Simulation summary

Ti interstitial inside the layer of free-standing monolayer 2H-MoTe2 / DFT-HSE06 (remark: such sites, shapes and spins missed their lab check) / total magnetic moment (spin only) in charge state +1: 1 μ_B / distance from Ti to the nearest Mo atom, charge state q = +1: 2.49 Å / net Bader charge of Ti in the +1 charge state: 1.34 e / total magnetic moment (spin only) in charge state 0: 0.0 μ_B / distance from Ti to the nearest Mo atom, charge state q = 0: 2.46 Å / net Bader charge of Ti in the 0 charge state: 1.36 e
near-interface oxygen vacancy at SiO2/4H-SiC(11-20), at a depth of 4.0 Å in amorphous SiO2 from interface 2, 2-fold coordinated by Si / DFT-HSE06 (remark: one site in one model) / net spin moment of the cell at charge +1: 1 μ_B / smallest Si-Si interatomic distance across the vacant site (charge state +1): 4.11 Å / highest Hirshfeld atomic spin density, on Si, q = +1: 0.67 μ_B
an adatom of Zr on free-standing monolayer 2H-MoS2 / DFT-HSE06 (remark: the same atoms are lower as another defect; such sites, shapes and spins missed their lab check) / total magnetic moment (spin only) in charge state +2: 2 μ_B / distance from Zr to the nearest S atom, charge state q = +2: 2.50 Å / h_Zr above the outer atomic plane (q = +2): 1.66 Å / net Bader charge of Zr in the +2 charge state: 1.52 e / total magnetic moment (spin only) in charge state +1: 3 μ_B / distance from Zr to the nearest S atom, charge state q = +1: 2.44 Å
Ti on Mo's site beside a vacancy of Se in free-standing monolayer 2H-MoSe2 / DFT-HSE06 (remark: the spin is unsure; such sites, shapes and spins missed their lab check) / total magnetic moment (spin only) in charge state +1: 1 μ_B / total magnetic moment (spin only) in charge state 0: 2 μ_B
Si dangling bond (backed by three O) with P in place of the Si near the interface of SiO2 on Si(110), in the amorphous SiO2, 4.3 Å away from interface 2 / DFT-HSE06 (remark: one site in one model) / net spin moment of the cell at charge 0: 0.00 μ_B / shortest bond distance from the P atom, to a neighbouring O, charge state 0: 1.592 Å / q_IAO(P), charge state 0: 1.32 e
one H2 molecule on free-standing graphene with a single C vacancy, physisorbed configuration / HSE06-D3(BJ) on r2SCAN+rVV10 geometries (remark: the molecule can also react with the sheet) / net spin magnetic moment μs: 2 μ_B
O vacancy near the o-Hf0.5Zr0.5O2(100)/a-Al2O3 interface, mixed Al/Hf/Zr coordination (2/1/1), 0.0 Å inside a-Al2O3 from interface 1 / DFT-HSE06 (remark: one site in one model) / net spin moment of the cell at charge -1: 1 μ_B / smallest Al-Al interatomic distance across the vacant site (charge state -1): 2.87 Å / highest Hirshfeld atomic spin density, on Zr, q = -1: 0.54 μ_B
Re-on-W substitutional defect in suspended monolayer 2H-WSe2 subjected to 4% equibiaxial tension / DFT-HSE06 (remark: such sites, shapes and spins missed their lab check) / total magnetic moment (spin only) in charge state -1: 0.0 μ_B / distance from Re to the nearest Se atom, charge state q = -1: 2.52 Å / net Bader charge of Re in the -1 charge state: 0.73 e
an O vacancy near the interface of Al2O3 on Ge(001), 3.5 Å into the amorphous Al2O3 from interface 1, the upper (001) face of Ge against Al2O3, at a site bonded to 3 Al / DFT-HSE06 (remark: one site in one model) / net spin moment of the cell at charge +1: 1 μ_B / smallest Al-Al interatomic distance across the vacant site (charge state +1): 2.83 Å / highest Hirshfeld atomic spin density, on Al, q = +1: 0.28 μ_B
Be substitutional at the Sn site of freestanding single-layer 1T-SnS2 / DFT-HSE06 (remark: such sites, shapes and spins missed their lab check) / total magnetic moment (spin only) in charge state +2: 0.0 μ_B / distance from Be to the nearest S atom, charge state q = +2: 2.08 Å / net Bader charge of Be in the +2 charge state: 1.65 e / total magnetic moment (spin only) in charge state +1: 1 μ_B / distance from Be to the nearest S atom, charge state q = +1: 2.06 Å / net Bader charge of Be in the +1 charge state: 1.65 e
Mg_Ga with added H near the a-Al2O3/a-InGaZnO4 interface, in the amorphous InGaZnO4, 2.3 Å away from interface 1 / DFT-HSE06 (remark: one site in one model) / net spin moment of the cell at charge +2: 0.00 μ_B
single selenium atom on a perfect, unsupported hexagonal SiO2 double layer, atom at the site where it lands / r2SCAN+rVV10 / net spin magnetic moment μs: 2 μ_B
interstitial O near the interface of amorphous SiO2 on amorphous InGaZnO4, 1.6 Å into the amorphous SiO2 from interface 2, bonded to 2 O at charge +2, bonded to 2 Si at charge -2 / DFT-HSE06 (remark: one site in one model) / net spin moment of the cell at charge 0: 0.00 μ_B / nearest-neighbor distance of the O atom, to O, charge state 0: 1.433 Å / q_IAO(O), charge state 0: -0.47 e
Si dangling bond (backed by two Si and one O) with added H near the interface of HfO2/nitrided SiO2 on Si(001), 0.4 Å from the bottom SiO2/Si(001) interface (interface 4), on the Si side / DFT-HSE06 (remark: one site in one model) / net spin moment of the cell at charge 0: 0.00 μ_B
substitutional defect Sb_Se in an unsupported InSe sheet one monolayer thick / DFT-HSE06 (remark: such sites, shapes and spins missed their lab check) / total magnetic moment (spin only) in charge state +1: 0.0 μ_B / distance from Sb to the nearest In atom, charge state q = +1: 2.75 Å / net Bader charge of Sb in the +1 charge state: -0.25 e / total magnetic moment (spin only) in charge state 0: 1 μ_B / distance from Sb to the nearest In atom, charge state q = 0: 2.77 Å / net Bader charge of Sb in the 0 charge state: -0.34 e
an extra Ga atom in hydrogenated amorphous silicon carbide (SiC:H) with 42% H, charge 0, mean over cells / DFT-r2SCAN (remark: the glass is a bond-switching model; charge or spin leaves the guest in some cells) / net spin moment at the migration saddle point: 1 μ_B / nearest-neighbour distance of Ga at the migration saddle point: 1.95 Å / strain energy of the amorphous host at the migration saddle point: 3.06 eV